Compound & Space group & Case & Method & Remark & Result \\
\hline
Fe4Co3PtNi2 & P4mm & - & DFT (PBEsol) & without LO-TO splitting & top zone-centre optical mode 285 1/cm \\
AgPbAsS3 & P21/c & (001) surface, 10.8 Å film & vdW-DF-C09 & doubtful: it includes the strain energy of another functional's geometry & surface energy per unit area 0.49 J/m² \\
Ge$_3$Bi$_2$Te$_6$ & #1 & - & r2SCAN+rVV10 & - & density of states N(E) averaged over approximately E$_F$ ± 0.4 eV 0.260 states/eV per atom \\
NaRhF6 & Fm-3m & - & DFT (r2SCAN) & - & length of lattice vector a 8.249 Å \\
vanadium tungsten silicide (VWSi$_4$) & #123 & - & DFT (PBEsol) & - & average volume per atom 13.0 Å3/atom \\
intermetallic Ru$_2$CoNi & #187 & (11$\bar{2}$0) surface, 7.8 Å film & hybrid DFT (HSE06) & - & theoretical energy band gap 0.00 eV \\
TiTa2W2Mo4 & C2/m & (100) surface, 12.8 Å film & hybrid DFT (HSE06) & - & density of states N(E) averaged over approximately E$_F$ ± 0.2 eV 0.559 states/eV per atom \\
CTAS (Ca$_3$Al$_3$Si$_2$TaO$_{14}$) & - & neutral vacancy on the calcium sublattice, 46-atom cell & vdW-DF-cx & - & total magnetic moment per cell 2 μB; highest spin moment of any atom 0.418 μB \\